{"compound": "amorphous HfO2 with 6.7 OH per nm²", "system": "reaction O-[C6H11]* + MoO2Cl2 → O-MoOCl2(O[C6H11])* at a full inhibitor layer of 3-hexyne (bound by hexyne + H* → C6H11*; 2.5 per nm²), less one molecule per cell,, 1.19 nm² cell, gas at 10 Pa", "method": "transition-state theory on r2SCAN+rVV10", "remark": "not checked against measurements; from a constrained structure, not a true saddle; one patch of a glass that a learned potential made; the product can fall back, so it assumes a further step that takes 1 s; with estimated vibrations", "lg(r_net / s⁻¹) per site, competing pathways excluded, T = 250 °C": -7.9, "lg(r_net / s⁻¹) per site, competing pathways excluded, T = 400 °C": -8.9, "lg(r_net / s⁻¹) per site, competing pathways excluded, T = 550 °C": -9.7}